Calculated properties

defective TiO2 (structure type α-PbO2) with 1 O missing and 2 Ti substituted by In in 12 f.u., lowest arrangement found, stress-free by LDA (remark: the same calculation in r2SCAN+rVV10 missed its lab check; the rutile cell can't hold a distortion that may lower it; these methods wrongly put other TiO2 phases below rutile; the α-PbO2-type cell's phonons weren't tested) => ΔE vs. rutile -35.9 meV per formula unit
α-PbO2 phase of TiO2 with 2 Al substituting for Ti and 2 Cl for O per 8-formula-unit cell, lowest arrangement found, stress-free by PBEsol (remark: the same calculation in r2SCAN+rVV10 missed its lab check; the α-PbO2-type cell is partly reconstructed; these methods wrongly put other TiO2 phases below rutile; the α-PbO2-type cell's phonons weren't tested) => ΔE vs. rutile -2.9 meV per formula unit
brookite TiO2 with 2 Nd for Ti and 1 O vacancy in 16 formula units, lowest arrangement found, stress-free by HSE06 on r2SCAN+rVV10 geometries (remark: the same calculation in r2SCAN+rVV10 missed its lab check; the rutile cell is partly reconstructed; the rutile cell can't hold a distortion that may lower it; the brookite cell is partly reconstructed; these methods wrongly put other TiO2 phases below rutile; the brookite cell's phonons weren't tested) => ΔE vs. rutile -60.4 meV per formula unit
anatase-phase TiO2 in which 1 Al and 1 Ta replace Ti atoms in a cell of 8 formula units, lowest arrangement found, stress-free by PBEsol (remark: the same calculation in r2SCAN+rVV10 missed its lab check; these methods wrongly put other TiO2 phases below rutile) => ΔE vs. rutile -57.7 meV per formula unit
anatase TiO2 with 1 Be for Ti and 2 Ta for Ti in 8 formula units, lowest arrangement found, stress-free by PBEsol (remark: the same calculation in r2SCAN+rVV10 missed its lab check; the rutile cell is partly reconstructed; these methods wrongly put other TiO2 phases below rutile) => ΔE vs. rutile 23.6 meV per formula unit
TiO2:Y,Sb (α-PbO2 type, 1 Y_Ti + 1 Sb_Ti per 8 f.u.), lowest arrangement found, stress-free by PBEsol (remark: the same calculation in r2SCAN+rVV10 missed its lab check; these methods wrongly put other TiO2 phases below rutile; the α-PbO2-type cell's phonons weren't tested) => ΔE vs. rutile -56.4 meV per formula unit
anatase-phase TiO2 in which 2 Zn and 4 Ta replace Ti atoms in a cell of 12 formula units, lowest arrangement found, stress-free by HSE06 on r2SCAN+rVV10 geometries (remark: the same calculation in r2SCAN+rVV10 missed its lab check; these methods wrongly put other TiO2 phases below rutile) => ΔE vs. rutile -60.8 meV per formula unit
8-formula-unit anatase TiO2 cell containing 2 Sc_Ti and 2 F_O, lowest arrangement found, stress-free by HSE06 on r2SCAN+rVV10 geometries (remark: the same calculation in r2SCAN+rVV10 missed its lab check; these methods wrongly put other TiO2 phases below rutile) => ΔE vs. rutile -40.5 meV per formula unit
baddeleyite-type TiO2 with 5 Zr for Ti in 8 formula units, one quasi-random cell, stress-free by HSE06 on r2SCAN+rVV10 geometries (remark: not checked against measurements; these methods wrongly put other TiO2 phases below rutile; the baddeleyite-type cell's phonons weren't tested) => ΔE vs. rutile -34.8 meV per formula unit
TiO2 (anatase, 8 f.u. cell, 1 Te in place of Ti), stress-free by HSE06 on r2SCAN+rVV10 geometries (remark: the same calculation in r2SCAN+rVV10 missed its lab check; these methods wrongly put other TiO2 phases below rutile) => ΔE vs. rutile -55.7 meV per formula unit
TiO2:In,Ta (α-PbO2 type, 4 In_Ti + 4 Ta_Ti per 8 f.u.), lowest arrangement found, stress-free by HSE06 on r2SCAN+rVV10 geometries (remark: the same calculation in r2SCAN+rVV10 missed its lab check; these methods wrongly put other TiO2 phases below rutile; the α-PbO2-type cell's phonons weren't tested) => ΔE vs. rutile -131.0 meV per formula unit
defective TiO2 (structure type α-PbO2) with 1 O missing and 1 Ti substituted by Ca in 8 f.u., lowest arrangement found, stress-free by r2SCAN+rVV10 (remark: this method missed its lab check; the α-PbO2-type cell is partly reconstructed; these methods wrongly put other TiO2 phases below rutile; the α-PbO2-type cell's phonons weren't tested) => ΔE vs. rutile -88.9 meV per formula unit